We ran r2SCAN+rVV10 on the reaction Si-CH3 + HBr → Si-Br + CH4 of one molecule with one Si-CH3 bond in hydrogenated amorphous silicon carbonitride (SiCN:H) with 39% H (modelled as Si36N22C28H54) (at one 1.86 Å bond picked as typical, with the attacked Si bonded to 2 N and 2 C, and the leaving C to 3 H and 1 Si at angles of 110°, 110° and 113° to the bond) (remark: not checked against measurements; the glass is a bond-switching model) and found that its energy of the molecule beside the bond before it reacts (relative to the free gas and the empty glass) is -0.15 eV.
We ran PBE0-D3(BJ) on r2SCAN+rVV10 geometries on the reaction Si-CH3 + HCl → Si-Cl + CH4 of one molecule with one Si-CH3 bond in methylated silica glass (SiCOH) with equal numbers of methyl groups and Si atoms (simulation cell Si22C22O33H66) (at one 1.84 Å bond picked for a low transition state, with the attacked Si bonded to 3 O and 1 C, and the leaving C to 3 H and 1 Si at angles of 111°, 111° and 112° to the bond) (remark: not checked against measurements; the glass is a bond-switching model) and found that its energy of the molecule beside the bond before it reacts (relative to the free gas and the empty glass) is -0.49 eV.
We ran PBE0-D3(BJ) on r2SCAN+rVV10 geometries on the reaction Si-O + CH3OH → Si-OCH3 + H-O of one molecule with one Si-O bond in organosilicate glass (SiCOH) with two methyl groups to three Si (modelled as Si27C18O45H54) (at one 1.63 Å bond picked for a low transition state and for a low product, with the attacked Si bonded to 4 O, and the leaving O to 2 Si at an angle of 126° to the bond) (remark: not checked against measurements; the glass is a bond-switching model) and found that its energy of the molecule beside the bond before it reacts (relative to the free gas and the empty glass) is -0.49 eV.
When the reaction Si-CH3 + HF → Si-F + CH4 of one molecule with one Si-CH3 bond in hydrogenated amorphous silicon carbide (SiC:H) with 42% H (modelled as Si40C44H60) (at one 1.86 Å bond picked as typical, with the attacked Si bonded to 4 C, and the leaving C to 3 H and 1 Si at angles of 107°, 113° and 114° to the bond) is calculated with rev-vdW-DF2 on r2SCAN+rVV10 geometries (remark: not checked against measurements; the glass is a bond-switching model), the energy of the molecule beside the bond before it reacts (relative to the free gas and the empty glass) is 0.04 eV.